DFT results

RuSi (space group Pm-3m), slip on (110) with slip vector [001] by LDA on r2SCAN geometries (remark: not checked against measurements) => unstable stacking-fault energy, relaxed only along the normal 1417 mJ/m²
Si dangling bond back-bonded to two Si and one O near the interface of the ZrO2/SiO2/Si(001) stack, d = 0.5 Å into Si, interface 4: lower Si(001)/SiO2 by HISS (remark: one site in one model; shallow levels aren't counted) => ground-state charge state in the p-type limit (EF at the Si VBM) 1 e, q(EF = EC), Si 0.00 e
MoSi2 (space group I4/mmm), slip by 1/2[1-11] on (110), between atomic planes 2.28 Å apart, under 2% compressive biaxial strain in the plane by r²SCAN (remark: not checked against measurements) => unstable stacking-fault energy, relaxed only along the normal 2642 mJ/m², u_max/u_slip on the γ-line, with relaxation only perpendicular to the slip plane 0.27, peak restoring shear stress from the GSFE curve, normal-only relaxation 33.52 GPa
OH⁻ formation from gaseous In(OH)2 by electron-induced ion-pair dissociation, leaving In(OH)⁺ by r2SCAN-D4//ωB97X-D3(BJ) (remark: not checked against measurements) => thermodynamic threshold (T = 0 K) 9.21 eV